Within PBEsol ΔSCF on r2SCAN+rVV10 geometries, a Ga atom (in GaHO; bonded to O, and to 3 O of the surface) of the adsorbed product of the step O-H* + O-Ga(OH)2* → (O)2Ga(OH)* + H2O (earlier: GaMe3 binds at O-H and loses Me as CH4, then H2O replaces the grafted group's Me with OH, releasing CH4 (twice)) on OH-terminated m-HfO₂(-111) (terminal OH: 2.3 nm⁻², bridging OH: 2.3 nm⁻²) (coverage 0.76 per nm²) (remark: its lab check passed, but had no case like this; its calibration, in a metal, may not carry over; the product may have lower forms) is found to have a Ga 2p3/2 BE (vs. E_vac of the adsorbate-free surface, one-point calibration to experiment) of 1122.74 eV.
A surface Ga atom (bonded to 3 N, and to O of the adsorbate; 1.8 Å below the adsorbate-free surface's top heavy atom) beside reacted atomic O (turned into H2NO (with NH2 from the slab, on Ga)) on GaN(10-10), with one NH2 on each top Ga and one H on each top N (coverage 1.01 per nm²) was studied in r2SCAN ΔSCF on r2SCAN+rVV10 geometries (remark: its lab check passed, but had no case like this; its calibration, in a metal, may not carry over; other products may be lower), where its Ga 2p3/2 BE (vs. E_vac of the adsorbate-free surface, one-point calibration to experiment) equals 1121.21 eV.
Within HSE06 ΔSCF on r2SCAN+rVV10 geometries, a surface Ga atom (bonded to 5 O, and to Cl of the adsorbate; 1.7 Å below the adsorbate-free surface's top heavy atom) beside reacted HCl (split into Cl (on Ga) and H (on O)) on hydroxylated β-Ga₂O₃(010) surface with 5.8 terminal and 5.8 bridging OH groups per nm² (coverage 0.73 per nm²) (remark: its lab check passed, but had no case like this; its calibration, in a metal, may not carry over; other products may be lower) is found to have a Ga 2p3/2 BE (vs. E_vac of the adsorbate-free surface, one-point calibration to experiment) of 1122.65 eV.
Within HSE06 ΔSCF on r2SCAN+rVV10 geometries, a surface Ga atom (bonded to 3 O, and to N of the adsorbate; 0.9 Å below the adsorbate-free surface's top heavy atom) beside the adsorbed product of the step O-H* + O-W(NtBu)2(NMe2)* → (O)2W(NtBu)2* + HNMe2 (earlier: W(NtBu)2(NMe2)2 binds at O-H and loses NMe2 as HNMe2) on amorphous InGaZnO₄ with a surface OH density of 6.9 nm⁻² (coverage 0.86 per nm²) (remark: its lab check passed, but had no case like this; one small patch, and a learned potential made the glass; the surface is metastable, as it has a lower form; its calibration, in a metal, may not carry over; the product may have lower forms) is found to have a Ga 2p3/2 BE (vs. E_vac of the adsorbate-free surface, one-point calibration to experiment) of 1122.31 eV.